Calculated properties

intermetallic Cr2Mn3Al [P4/mmm] by MS-B86bl -> DOS within ~0.2 eV of E_F 0.464 states/eV per atom
Er3InO [Pm-3m], on the lattice of Sc3InO by DFT-PBEsol -> DOS within ~0.2 eV of E_F 2.551 states/eV per atom, spin polarisation near the Fermi level -88.91 %, largest local magnetic moment (spin contribution) 2.464 Bohr magnetons